First-principles data

LAK with a full core hole on r2SCAN geometries run on InGaZnO4 (amorphous), O atom (of a hydroxyl; neighbours In at 2.21 Å (which has 6 O), In at 2.22 Å (6 O), Ga at 2.23 Å (5 O); H at 0.965 Å; 0.96 Å from the defect) at interstitial H (charge +1; as a hydroxyl; nearest metals Ga at 2.6 Å, In at 2.7 Å, In at 2.7 Å, Ga at 3.0 Å and Zn at 3.4 Å), 1 eV smearing, energy calibration from the experimental ZnO peak position (remark: such values missed their lab check; a learned potential made the glass; includes a lasting rearrangement of the glass) finished: O K-edge XANES onset energy at σ = 0.25 Mb = 533.06 eV, centroid energy of the O K-edge absorption spectrum between 528 and 548 eV = 539.46 eV, O K-edge NEXAFS peak position (1st of 3) = 534.7 eV, O K-edge absorption peak energy (2nd of 3 peaks) = 539.6 eV, O K-edge absorption peak energy (3rd of 3 peaks) = 545.9 eV